crystal  case  functional  remark  result
bulk BP (F-43m) in which Be substitutes for 6.25% of the B (N_Be = 2.7×10²¹ cm⁻³)  periodic array of neutral dopants, at the undoped r2SCAN lattice, no spin-orbit coupling  TASK on r²SCAN geometries  the same calculation in HSE06 missed its lab check  calculated change in Eg on adding as many holes to the undoped host in jellium 0.040 eV; m*_opt (undoped host + jellium, same hole concentration) 0.404 m0; unscreened plasma energy of the undoped host at the same hole concentration with a jellium background 3.02 eV
In-doped Si (Fd-3m, 3.9×10²⁰ cm⁻³, 0.781 at.% substitutional In)  periodic array of neutral dopants, at the undoped r2SCAN lattice, no spin-orbit coupling  LAK on r²SCAN geometries  the same calculation in HSE06 missed its lab check  calculated change in Eg on adding as many holes to the undoped host in jellium 0.008 eV; m*_opt (undoped host + jellium, same hole concentration) 0.361 m0; unscreened plasma energy of the undoped host at the same hole concentration with a jellium background 1.22 eV
InAlP2:Zn (P-4m2, [Zn] = 3.4×10²⁰ cm⁻³, 3.12% of Al sites)  ordered alloy, periodic array of neutral dopants, at the undoped r2SCAN lattice, no spin-orbit coupling  r2SCAN meta-GGA  the same calculation in HSE06 missed its lab check  calculated change in Eg on adding as many holes to the undoped host in jellium 0.014 eV; m*_opt (undoped host + jellium, same hole concentration) 0.590 m0; unscreened plasma energy of the undoped host at the same hole concentration with a jellium background 0.892 eV
2H-MoTe2 (space group P63/mmc) with Ta replacing 4.17% of the Mo atoms (5.4×10²⁰ cm⁻³)  bulk layered crystal, periodic array of neutral dopants, at the undoped r2SCAN+rVV10 lattice, no spin-orbit coupling  HSE06 on r²SCAN+rVV10 geometries  this method missed its lab check  calculated change in Eg on adding as many holes to the undoped host in jellium -0.024 eV
bulk ZnSe (F-43m) in which P substitutes for 6.25% of the Se (N_P = 1.4×10²¹ cm⁻³)  periodic array of neutral dopants, at the undoped r2SCAN lattice, no spin-orbit coupling  r2SCAN meta-GGA  the same calculation in HSE06 missed its lab check  calculated change in Eg on adding as many holes to the undoped host in jellium 0.037 eV; blue shift of the absorption edge of the undoped host at the same hole concentration in jellium 0.463 eV; m*_opt (undoped host + jellium, same hole concentration) 0.724 m0; unscreened plasma energy of the undoped host at the same hole concentration with a jellium background 1.62 eV
Te-site-doped CdTe (F-43m) with 9.0×10²⁰ Sb atoms per cm³ (6.25% of that sublattice)  periodic array of neutral dopants, at the undoped r2SCAN+rVV10 lattice, no spin-orbit coupling  LAK on r²SCAN geometries  the same calculation in HSE06 missed its lab check  calculated change in Eg on adding as many holes to the undoped host in jellium 0.014 eV; blue shift of the absorption edge of the undoped host at the same hole concentration in jellium 0.385 eV; m*_opt (undoped host + jellium, same hole concentration) 0.649 m0; unscreened plasma energy of the undoped host at the same hole concentration with a jellium background 1.39 eV
B-site-doped BAs (F-43m) with 5.7×10²⁰ C atoms per cm³ (1.56% of that sublattice)  periodic array of neutral dopants, at the undoped r2SCAN lattice, no spin-orbit coupling  HSE06 on r²SCAN geometries  this method missed its lab check  calculated Eg(charged) − Eg(neutral) for the undoped host with as many extra electrons in jellium -0.019 eV; electron optical mass in the jellium-doped pure host at equal carrier density 0.323 m0; unscreened plasma energy ħω_p of the undoped host at the same electron density in jellium 1.56 eV
H-substituted α-Ga2O3 (R-3c, 1.04% H on the O site, 6.5×10²⁰ cm⁻³)  periodic array of neutral dopants, at the undoped r2SCAN lattice, no spin-orbit coupling  TASK on r²SCAN geometries  the same calculation in HSE06 missed its lab check  calculated Eg(charged) − Eg(neutral) for the undoped host with as many extra electrons in jellium -0.018 eV; electron optical mass in the jellium-doped pure host at equal carrier density 0.387 m0; unscreened plasma energy ħω_p of the undoped host at the same electron density in jellium 1.52 eV
Pmc2₁ MgZnO2 with an In-for-Zn substitution level of 3.12% (6.6×10²⁰ cm⁻³)  ordered alloy, periodic array of neutral dopants, at the undoped r2SCAN lattice, no spin-orbit coupling  TASK on r²SCAN geometries  the same calculation in HSE06 missed its lab check  calculated Eg(charged) − Eg(neutral) for the undoped host with as many extra electrons in jellium -0.048 eV; absorption-edge upshift ΔE (undoped host + jellium, same electron concentration n) 0.652 eV; electron optical mass in the jellium-doped pure host at equal carrier density 0.456 m0; unscreened plasma energy ħω_p of the undoped host at the same electron density in jellium 1.41 eV
GaAlAs2:Mg (P-4m2, [Mg] = 6.8×10²⁰ cm⁻³, 6.25% of Al sites)  ordered alloy, periodic array of neutral dopants, at the undoped r2SCAN lattice, no spin-orbit coupling  HSE06 on r²SCAN geometries  this method missed its lab check  calculated change in Eg on adding as many holes to the undoped host in jellium -0.014 eV; blue shift of the absorption edge of the undoped host at the same hole concentration in jellium 0.247 eV; m*_opt (undoped host + jellium, same hole concentration) 0.468 m0; unscreened plasma energy of the undoped host at the same hole concentration with a jellium background 1.42 eV
InAlP2:Be (P-4m2, [Be] = 3.4×10²⁰ cm⁻³, 3.12% of Al sites)  ordered alloy, periodic array of neutral dopants, at the undoped r2SCAN lattice, no spin-orbit coupling  LAK on r²SCAN geometries  the same calculation in HSE06 missed its lab check  calculated change in Eg on adding as many holes to the undoped host in jellium 0.012 eV; m*_opt (undoped host + jellium, same hole concentration) 0.637 m0; unscreened plasma energy of the undoped host at the same hole concentration with a jellium background 0.858 eV
Zn2SnO4 (P4122) with F on 6.25% of the O sites (3.1×10²¹ cm⁻³)  periodic array of neutral dopants, site beside 3 Zn and 1 Sn, at the undoped r2SCAN lattice, site symmetry 1, no spin-orbit coupling  TASK on r²SCAN geometries  the same calculation in HSE06 missed its lab check; another form is close in energy, and other methods may prefer it  calculated Eg(charged) − Eg(neutral) for the undoped host with as many extra electrons in jellium -0.104 eV; absorption-edge upshift ΔE (undoped host + jellium, same electron concentration n) 1.738 eV; electron optical mass in the jellium-doped pure host at equal carrier density 0.605 m0; unscreened plasma energy ħω_p of the undoped host at the same electron density in jellium 2.65 eV
Ga-site-doped GaSb (F-43m) with 2.7×10²⁰ Sn atoms per cm³ (1.56% of that sublattice)  periodic array of neutral dopants, at the undoped r2SCAN+rVV10 lattice, no spin-orbit coupling  r2SCAN meta-GGA  the same calculation in HSE06 missed its lab check  calculated Eg(charged) − Eg(neutral) for the undoped host with as many extra electrons in jellium 0.000 eV
2H-MoS2 (space group P63/mmc) with Re replacing 4.17% of the Mo atoms (7.7×10²⁰ cm⁻³)  bulk layered crystal, periodic array of neutral dopants, at the undoped r2SCAN+rVV10 lattice, no spin-orbit coupling  LAK on r²SCAN+rVV10 geometries  the same calculation in HSE06 missed its lab check  calculated Eg(charged) − Eg(neutral) for the undoped host with as many extra electrons in jellium -0.002 eV
Sb-site-doped AlSb (F-43m) with 5.4×10²⁰ Te atoms per cm³ (3.12% of that sublattice)  periodic array of neutral dopants, at the undoped r2SCAN+rVV10 lattice, no spin-orbit coupling  HSE06 on r²SCAN geometries  this method missed its lab check  calculated Eg(charged) − Eg(neutral) for the undoped host with as many extra electrons in jellium -0.023 eV